Simulation summary

When calcite-type ScBO3 [R-3c] is calculated with PET-OMAD-S (machine-learned potential), the shear modulus (Hill average) is 77.32 GPa, the Young's modulus (Hill average) is 200.9 GPa, the elastic constant C11 is 328.5 GPa, the elastic constant C12 is 130.9 GPa, the elastic constant C13 is 110.1 GPa and the elastic constant C33 is 196.8 GPa.
We ran GW (G0W0@HSE06) on Ga2MoNaF6 [Fm-3m] and found that its computed band gap is 3.60 eV.
When Sc4BSe3 [Cmmm] is calculated with r2SCAN+D3(BJ), the density of states within about 0.2 eV of the Fermi level is 0.275 states/eV per atom.
When Ir2CaSiP [I4mm] is calculated with BEEF-vdW, the volume is 16.5 Å³ per atom.
We ran HISS on MgPb4S5 [R-3m] (at 1 GPa) and found that its lowest optical phonon at the zone centre (negative if imaginary) is 33.04 cm⁻¹.
When Nb6IrPt [Pm-3] is calculated with TPSS, the density of states within about 0.4 eV of the Fermi level is 0.907 states/eV per atom.
We ran r2SCAN+rVV10 on TaRuPtCu [Pmmm] and found that its density of states within about 0.2 eV of the Fermi level is 0.181 states/eV per atom and its mean Fermi velocity is 5.221 10⁵ m/s.
When SrPbTeO6 [P312] (+3% shear strain between [0001] and [11-20]) is calculated with DFT-PBEsol (remark: without LO-TO splitting), the highest zone-center phonon frequency is 652 cm⁻¹.
When Al2RuTi [P-6m2] is calculated with DFT (LDA), the density of states within about 0.2 eV of the Fermi level is 0.629 states/eV per atom, the mean Fermi velocity is 3.280 10⁵ m/s, the shear modulus (Hill average) is 86.64 GPa, the Young's modulus (Hill average) is 219.1 GPa, the elastic constant C11 is 238.3 GPa and the elastic constant C12 is 102.4 GPa.
We ran DFT-r2SCAN on PtTa [P4/mmm] and found that its resistivity at 300 K is 10.0 μΩ cm.
When Al4P2AsSb [R3m] is calculated with DFT-PBEsol, the lowest optical phonon at the zone centre (negative if imaginary) is 48.46 cm⁻¹, the mean lattice thermal conductivity at 300 K is 25.98 W/(m K), the lattice thermal conductivity across the c axis at 300 K is 32.08 W/(m K) and the mean lattice thermal conductivity at 300 K with a single isotope of each element is 26.22 W/(m K).
When SrPd2Au4 [I4/mmm] is calculated with r2SCAN+SOC, the volume is 19.0 Å³ per atom.
When In2Ga3P4As [R3m] is calculated with DFT (LDA), the volume is 22.2 Å³ per atom.
We ran PET-MAD-S 1.6+D3(BJ) (machine-learned potential) on AlIn4AsSb4 [R3m] and found that its volume is 32.0 Å³ per atom.
We ran PET-OMAD-S (machine-learned potential) on CaRbCsH4 [I4mm] (+3% shear strain between [100] and [001]) and found that its energy relative to the unstrained cell is 0.449 meV/atom and its shear stress is 0.275 GPa.
We ran DFT-HSE06 on NiWTi2 [Immm] and found that its density of states within about 0.4 eV of the Fermi level is 0.401 states/eV per atom.